Calculated properties

compound, system, method, remark, result
"amorphous multicomponent oxide with In, Ga and Zn cations in a mole ratio of 2:1:3", "O atom (bonded to 1 In, 1 Ga and 2 Zn at 1.85 to 2.38 Å), sample 2, generated by quenching, no defect introduced", LAK on r2SCAN geometries, "such values missed their lab check; a learned potential made the glass; the sign means little, as η is near 1", nuclear quadrupole coupling constant C_Q of ¹⁷O -3.27 MHz
amorphous In-Ga-Zn oxide (In:Ga:Zn = 3:1:2), "O atom (bonded to 2 In and 2 Zn; 2.72 Å from the defect) at an O vacancy holding one H (charge -1; as H on metal; the missing O was bonded to 4 In; nearest metals In at 1.9 Å, In at 2.0 Å, In at 2.3 Å, In at 2.3 Å and Ga at 3.5 Å)", HSE06 on r2SCAN geometries, "such values missed their lab check; a learned potential made the glass; metals trap two of the electrons, and in HSE06 such forms are almost never as stable as charge +1", nuclear quadrupole coupling constant C_Q of ¹⁷O -3.11 MHz
underdense amorphous InGaZnO4 of density 5.24 g/cm³, "O atom (bonded to 1 In and 2 Ga at 1.85 to 2.18 Å), sample 5, generated by quenching, no defect introduced", LAK on r2SCAN geometries, "such values missed their lab check; a learned potential made the glass; the sign means little, as η is near 1", nuclear quadrupole coupling constant C_Q of ¹⁷O 4.71 MHz
Ga2O3 in the amorphous state, "O atom (bonded to 3 Ga; 2.89 Å from the defect) at interstitial H (charge -1; as H on metal; nearest metals Ga at 1.7 Å, Ga at 1.8 Å, Ga at 2.6 Å, Ga at 3.2 Å and Ga at 3.4 Å)", HSE06 on r2SCAN geometries, such values missed their lab check; a learned potential made the glass; usually not the lowest form at this charge, nuclear quadrupole coupling constant C_Q of ¹⁷O 5.53 MHz
"amorphous multicomponent oxide with In, Ga and Zn cations in a mole ratio of 5:1:3", "O atom (bonded to 3 In and 1 Zn; 3.44 Å from the defect) at an O vacancy (charge +2; the missing O was bonded to 1 Ga and 2 Zn; nearest metals Zn at 2.4 Å, Zn at 2.5 Å, Ga at 2.7 Å, In at 2.9 Å and Ga at 3.4 Å)", r²SCAN, such values missed their lab check; a learned potential made the glass, nuclear quadrupole coupling constant C_Q of ¹⁷O 2.41 MHz; η_Q 0.72
"amorphous multicomponent oxide with In, Ga and Zn cations in a mole ratio of 3:1:1", "O atom (bonded to 2 In and 1 Ga at 1.84 to 2.17 Å), sample 4, generated by quenching, no defect introduced", HSE06 on r2SCAN geometries, "such values missed their lab check; a learned potential made the glass; the sign means little, as η is near 1", nuclear quadrupole coupling constant C_Q of ¹⁷O 2.82 MHz
"amorphous multicomponent oxide with In, Ga and Zn cations in a mole ratio of 10:1:1", "O atom (bonded to 4 In at 2.09 to 2.29 Å), sample 2, generated by quenching, no defect introduced", LAK on r2SCAN geometries, such values missed their lab check; a learned potential made the glass, nuclear quadrupole coupling constant C_Q of ¹⁷O -2.71 MHz
a-GaZnO (Ga:Zn = 1:2), "O atom (bonded to 1 Ga and 3 Zn; 3.70 Å from the defect) at interstitial H (charge -1; as H on metal; nearest metals Zn at 1.6 Å, Zn at 1.8 Å, Ga at 2.8 Å, Ga at 2.9 Å and Ga at 3.1 Å)", HSE06 on r2SCAN geometries, such values missed their lab check; a learned potential made the glass; usually not the lowest form at this charge, nuclear quadrupole coupling constant C_Q of ¹⁷O -4.02 MHz
a-InZnO (In:Zn = 1:3), "O atom (bonded to 2 In and 2 Zn; to 3 In and 1 Zn without the defect; 2.83 Å from the defect) at an O vacancy (charge +2; the missing O was bonded to 2 In and 2 Zn; nearest metals In at 1.6 Å, Zn at 2.8 Å, In at 2.8 Å, Zn at 3.2 Å and Zn at 3.2 Å)", HSE06 on r2SCAN geometries, such values missed their lab check; a learned potential made the glass; includes a lasting rearrangement of the glass, nuclear quadrupole coupling constant C_Q of ¹⁷O 2.47 MHz
"amorphous multicomponent oxide with In, Ga and Zn cations in a mole ratio of 1:3:2", "O atom (of a hydroxyl; neighbours Ga at 1.95 Å (which has 3 O), In at 2.15 Å (6 O); H at 0.988 Å; 0.99 Å from the defect) at interstitial H (charge -1; as a hydroxyl; nearest metals Ga at 2.4 Å, In at 2.7 Å, In at 2.8 Å, Ga at 3.1 Å and Zn at 3.4 Å)", r²SCAN, "such values missed their lab check; a learned potential made the glass; metals trap two of the electrons, and in HSE06 such forms are almost never as stable as charge +1", nuclear quadrupole coupling constant C_Q of ¹⁷O 5.79 MHz; η_Q 0.75
"amorphous multicomponent oxide with In, Ga and Zn cations in a mole ratio of 2:1:2", "O atom (bonded to 2 In and 1 Zn; 2.48 Å from the defect) at interstitial H (charge -1; as H on metal; nearest metals In at 1.8 Å, Zn at 1.8 Å, In at 3.0 Å, Zn at 3.1 Å and Zn at 3.2 Å)", LAK on r2SCAN geometries, such values missed their lab check; a learned potential made the glass; usually not the lowest form at this charge, nuclear quadrupole coupling constant C_Q of ¹⁷O 5.36 MHz
amorphous In-Zn oxide (In:Zn = 1:5), "O atom (bonded to 4 Zn; 3.43 Å from the defect) at interstitial H (charge -1; as H on metal; nearest metals Zn at 1.6 Å, Zn at 1.7 Å, Zn at 2.4 Å, Zn at 2.6 Å and Zn at 3.1 Å)", r²SCAN, such values missed their lab check; a learned potential made the glass; usually not the lowest form at this charge, nuclear quadrupole coupling constant C_Q of ¹⁷O -2.35 MHz; η_Q 0.01
amorphous In-Zn oxide (In:Zn = 1:1), "O atom (bonded to 2 In and 2 Zn at 1.93 to 2.24 Å), defect-free, quenched sample 4", r²SCAN, such values missed their lab check; a learned potential made the glass, nuclear quadrupole coupling constant C_Q of ¹⁷O -1.74 MHz; η_Q 0.28
amorphous In-Zn oxide (In:Zn = 2:1), "O atom (bonded to 3 In and 1 Zn; 3.78 Å from the defect) at an O vacancy holding two H (charge 0; as two H on metals; the missing O was bonded to 2 In and 2 Zn; nearest metals In at 2.1 Å, Zn at 2.2 Å, Zn at 2.3 Å, In at 2.3 Å and Zn at 3.3 Å)", LAK on r2SCAN geometries, such values missed their lab check; a learned potential made the glass, nuclear quadrupole coupling constant C_Q of ¹⁷O -2.91 MHz
amorphous In2O3, "O atom (bonded to 4 In; 3.17 Å from the defect) (the higher in coupling of 2 such) at an O vacancy (charge +2; the missing O was bonded to 3 In; nearest metals In at 2.2 Å, In at 2.4 Å, In at 2.6 Å, In at 3.2 Å and In at 3.6 Å)", HSE06 on r2SCAN geometries, such values missed their lab check; a learned potential made the glass, nuclear quadrupole coupling constant C_Q of ¹⁷O -1.93 MHz
a-InGaO (In:Ga = 1:1), "O atom (bonded to 3 In and 1 Ga; 2.65 Å from the defect) at interstitial H (charge +1; as a hydroxyl; nearest metals In at 2.7 Å, In at 2.7 Å, Ga at 2.8 Å, In at 2.8 Å and In at 2.9 Å)", r²SCAN, such values missed their lab check; a learned potential made the glass; includes a lasting rearrangement of the glass, nuclear quadrupole coupling constant C_Q of ¹⁷O -2.13 MHz; η_Q 0.72
a-InGaO (In:Ga = 1:2), "O atom (bonded to 1 In and 2 Ga; 2.88 Å from the defect) at an O vacancy holding one H (charge +1; as H on metal; the missing O was bonded to 2 In and 2 Ga; nearest metals Ga at 1.8 Å, Ga at 2.2 Å, In at 2.3 Å, In at 2.7 Å and Ga at 3.5 Å)", r²SCAN, such values missed their lab check; a learned potential made the glass; includes a lasting rearrangement of the glass, nuclear quadrupole coupling constant C_Q of ¹⁷O 5.37 MHz; η_Q 0.31
"amorphous multicomponent oxide with In, Ga and Zn cations in a mole ratio of 4:1:1", "O atom (bonded to 3 In and 1 Zn; 3.33 Å from the defect) at an O vacancy holding one H (charge -1; as H on metal; the missing O was bonded to 2 In and 1 Ga; nearest metals In at 1.7 Å, In at 1.8 Å, In at 2.1 Å, In at 3.0 Å and In at 3.6 Å)", HSE06 on r2SCAN geometries, "such values missed their lab check; a learned potential made the glass; it may ionize in a larger cell; metals trap two of the electrons, and in HSE06 such forms are almost never as stable as charge +1", nuclear quadrupole coupling constant C_Q of ¹⁷O 3.39 MHz
a-InGaO (In:Ga = 3:1), "O atom (bonded to 3 In and 1 Ga; 2.81 Å from the defect) at an O vacancy holding one H (charge -1; as H on metal; the missing O was bonded to 3 In and 1 Ga; nearest metals In at 2.0 Å, Ga at 2.1 Å, In at 2.5 Å, In at 3.3 Å and In at 3.6 Å)", r²SCAN, "such values missed their lab check; a learned potential made the glass; it may ionize in a larger cell; metals trap two of the electrons, and in HSE06 such forms are almost never as stable as charge +1; includes a lasting rearrangement of the glass", nuclear quadrupole coupling constant C_Q of ¹⁷O 2.64 MHz; η_Q 0.37
amorphous In-Ga-Zn oxide (In:Ga:Zn = 1:3:6), "O atom (bonded to 1 Ga and 3 Zn at 1.86 to 2.03 Å), defect-free, quenched sample 2", r²SCAN, such values missed their lab check; a learned potential made the glass, nuclear quadrupole coupling constant C_Q of ¹⁷O -1.66 MHz; η_Q 0.78
a-InGaO (In:Ga = 2:1), "O atom (bonded to 3 In; 3.10 Å from the defect) at an O vacancy holding two H (charge 0; as two H on metals; the missing O was bonded to 4 In; nearest metals In at 2.1 Å, In at 2.2 Å, In at 2.6 Å, In at 2.6 Å and In at 3.5 Å)", r²SCAN, such values missed their lab check; a learned potential made the glass, nuclear quadrupole coupling constant C_Q of ¹⁷O 4.82 MHz; η_Q 0.60
"amorphous multicomponent oxide with In, Ga and Zn cations in a mole ratio of 4:2:3", "O atom (bonded to 1 In, 1 Ga and 2 Zn at 1.84 to 2.21 Å), sample 1, generated by quenching, no defect introduced", r²SCAN, such values missed their lab check; a learned potential made the glass, nuclear quadrupole coupling constant C_Q of ¹⁷O -2.00 MHz; η_Q 0.73
a-InZnO (In:Zn = 1:2), "O atom (bonded to 4 In; 2.70 Å from the defect) at an O vacancy (charge 0; the missing O was bonded to 1 In and 3 Zn; nearest metals In at 1.3 Å, Zn at 1.7 Å, Zn at 2.4 Å, Zn at 2.6 Å and Zn at 3.5 Å)", HSE06 on r2SCAN geometries, such values missed their lab check; a learned potential made the glass, nuclear quadrupole coupling constant C_Q of ¹⁷O -2.42 MHz
a-GaZnO (Ga:Zn = 1:5), "O atom (bonded to 4 Zn; 2.83 Å from the defect) at an O vacancy holding one H (charge -1; as H on metal; the missing O was bonded to 4 Zn; nearest metals Zn at 1.7 Å, Zn at 2.1 Å, Zn at 2.2 Å, Zn at 2.7 Å and Ga at 3.1 Å)", LAK on r2SCAN geometries, "such values missed their lab check; a learned potential made the glass; it may ionize in a larger cell; metals trap two of the electrons, and in HSE06 such forms are almost never as stable as charge +1", nuclear quadrupole coupling constant C_Q of ¹⁷O 4.53 MHz
"amorphous multicomponent oxide with In, Ga and Zn cations in a mole ratio of 5:1:6", "O atom (bonded to 1 In, 1 Ga and 2 Zn at 1.84 to 2.21 Å), sample 2, generated by quenching, no defect introduced", LAK on r2SCAN geometries, such values missed their lab check; a learned potential made the glass, nuclear quadrupole coupling constant C_Q of ¹⁷O -2.71 MHz
amorphous In-Ga-Zn oxide (In:Ga:Zn = 2:1:1), "O atom (bonded to 3 In at 2.01 to 2.19 Å), defect-free, quenched sample 7", r²SCAN, such values missed their lab check; a learned potential made the glass, nuclear quadrupole coupling constant C_Q of ¹⁷O 5.27 MHz; η_Q 0.77
amorphous Ga-Zn oxide (Ga:Zn = 1:1), "O atom (bonded to 2 Ga and 1 Zn at 1.82 to 1.98 Å) (the higher in coupling of 2 such), defect-free, quenched sample 2", LAK on r2SCAN geometries, such values missed their lab check; a learned potential made the glass, nuclear quadrupole coupling constant C_Q of ¹⁷O 5.23 MHz
amorphous In-Ga-Zn oxide (In:Ga:Zn = 2:3:1), "O atom (bonded to 1 In and 3 Ga; 3.35 Å from the defect) at interstitial H (charge +1; as a hydroxyl; nearest metals Ga at 2.4 Å, In at 2.4 Å, Zn at 2.5 Å, Ga at 2.6 Å and Ga at 2.9 Å)", r²SCAN, such values missed their lab check; a learned potential made the glass, nuclear quadrupole coupling constant C_Q of ¹⁷O 3.48 MHz; η_Q 0.61